DFT results

According to r²SCAN, spinel CdY2S4 has a net spin moment of 0.0 μB per atom.
According to r²SCAN, TlPaWO6 in Ima2 has a net spin moment of 0.0 μB per atom.
According to r²SCAN+U, Ni3NaO5 in No. 11 has a net spin moment of 0.3 μB per atom.
According to r²SCAN+U+rVV10, vanadium(IV) oxychloride (VOCl2) in No. 44 has a net spin moment of 0.0 μB per atom.
According to r²SCAN, α-AgGaO2 in R-3m has a net spin moment of 0.0 μB per atom.
According to PBEsol, TmAu in Cmcm (remark: 4f moments left out) has a net spin moment of 0.0 μB per atom.
At the r²SCAN level, PtPdSi in No. 189 shows a net spin moment of 0.0 μB per atom.
At the r²SCAN level, Bi3La3CaTe in No. 123 shows a net spin moment of 0.0 μB per atom.
According to r²SCAN, V2YRb3O8 in No. 164 has a net spin moment of 0.0 μB per atom.
At the r²SCAN+U level, CoMn2O6 in C2/m shows a net spin moment of 0.0 μB per atom.
According to r²SCAN+rVV10, IrPd2Te4 in No. 166 has a net spin moment of 0.0 μB per atom.
At the r²SCAN level, Mg2GdN2 in No. 164 shows a net spin moment of 1.5 μB per atom.
At the r²SCAN level, ZnCN2 in P63/mmc shows a net spin moment of 0.0 μB per atom.
According to PBE, AlIrLa in No. 129 has a net spin moment of 0.0 μB per atom.
At the PBE level, Pd2Dy3Si3 in No. 63 (remark: 4f moments left out) shows a net spin moment of 0.0 μB per atom.
According to HSE06, ferrous perrhenate (FeRe2O8) in No. 12 has a net spin moment of 0.0 μB per atom.
At the PBE level, YCo2B6 in Cmmm shows a net spin moment of 0.0 μB per atom.
At the PBE level, YCo4P3 in P4/mmm shows a net spin moment of 0.0 μB per atom.
At the r²SCAN+rVV10 level, barium monosilicide (BaSi) in No. 63 shows a net spin moment of 0.0 μB per atom.
According to r²SCAN+U, MoBa2F6 in No. 64 (remark: the magnetic order is undecided) has a net spin moment of 0.4 μB per atom.
According to PBE, lanthanum orthotantalate (LaTaO4) in No. 88 has a net spin moment of 0.0 μB per atom.
According to r²SCAN, CeNi4Zn in P-6m2 has a net spin moment of 0.0 μB per atom.
According to r²SCAN+rVV10, V3MgO6 in No. 146 has a net spin moment of 0.5 μB per atom.
At the PBE level, W8AlGe in Cmmm shows a net spin moment of 0.0 μB per atom.